Simulation summary

At the r2SCAN level, Al9 Ca3 Cu2 (space group Immm) shows a reflectance (450 nm) of 61 %, a reflectance (550 nm) of 58 %, a reflectance (633 nm) of 61 % and a reflectance (650 nm) of 61 %. According to r2SCAN, As2 Ni4 Tm1 (space group P4$_{2}$/mnm) has a reflectance (450 nm) of 44 %, a reflectance (550 nm) of 47 %, a reflectance (633 nm) of 52 % and a reflectance (650 nm) of 53 %. At the r2SCAN level, Cr1 Mn1 Zn1 (space group Imm2) shows a reflectance (450 nm) of 52 %, a reflectance (550 nm) of 46 %, a reflectance (633 nm) of 47 % and a reflectance (650 nm) of 47 %. At the r2SCAN level, Sc3Pt3CuGe2 (space group P-62m) shows a reflectance (450 nm) of 46 %, a reflectance (550 nm) of 46 %, a reflectance (633 nm) of 43 % and a reflectance (650 nm) of 44 %. According to r2SCAN, Cd1 Pt5 Sb1 (space group P4/mmm) has a reflectance (450 nm) of 63 %, a reflectance (550 nm) of 68 %, a reflectance (633 nm) of 68 % and a reflectance (650 nm) of 68 %. According to r2SCAN, ZrTiNi2 (space group P21/m) has a reflectance (450 nm) of 52 %, a reflectance (550 nm) of 54 %, a reflectance (633 nm) of 55 % and a reflectance (650 nm) of 55 %. According to r2SCAN, Ca3Pd2Ge7 (space group Cmmm) has a reflectance (450 nm) of 52 %, a reflectance (550 nm) of 57 %, a reflectance (633 nm) of 66 % and a reflectance (650 nm) of 67 %. According to r2SCAN, Ge2 Ir1 Nd1 (space group Immm) has a reflectance (450 nm) of 44 %, a reflectance (550 nm) of 42 %, a reflectance (633 nm) of 44 % and a reflectance (650 nm) of 44 %. According to r2SCAN, B8 Li1 Ta3 (space group P6/mmm) has a reflectance (450 nm) of 50 %, a reflectance (550 nm) of 49 %, a reflectance (633 nm) of 54 % and a reflectance (650 nm) of 57 %. At the r2SCAN level, Cu1 Hf1 Y1 (space group I4/mmm) shows a reflectance (450 nm) of 47 %, a reflectance (550 nm) of 52 %, a reflectance (633 nm) of 49 % and a reflectance (650 nm) of 50 %. At the r2SCAN level, In1 La2 Pd4 Si3 (space group P-4m2) shows a reflectance (450 nm) of 42 %, a reflectance (550 nm) of 52 %, a reflectance (633 nm) of 53 % and a reflectance (650 nm) of 54 %. According to r2SCAN+U, Ba2FePtO6 (space group Fm-3m) has a reflectance (450 nm) of 21 %, a reflectance (550 nm) of 24 %, a reflectance (633 nm) of 24 % and a reflectance (650 nm) of 23 %.